Formula	Case	Theory	Remark	Bader charge of Zn (ground state) [e]	Bader charge of Zn (with the core hole, counting its charge) [e]
hydroxylated wurtzite ZnO(0001), with 5.6 bridging OH per nm²	surface Zn atom (bonded to 4 O; 1.2 Å below the adsorbate-free surface's top heavy atom) beside intact adsorbed H2S, coverage 0.92 per nm²	r2SCAN on r2SCAN+rVV10 geometries	the slab has an unscreened polarization field; at best metastable, as a reacted form is lower; a bond of the surface opens	1.28	1.87
amorphous InGaZnO4 with 6.9 OH per nm²	surface Zn atom (bonded to 4 O; 2.6 Å below the adsorbate-free surface's top heavy atom) beside the adsorbed product of the step O-H* + O-AlEt2* → (O)2AlEt* + C2H6 (earlier: AlEt3 monomer binds at O-H and loses Et as C2H6), coverage 0.86 per nm²	r2SCAN on r2SCAN+rVV10 geometries	one small patch, and a learned potential made the glass; the surface is metastable, as it has a lower form; the product may have lower forms	1.30	1.90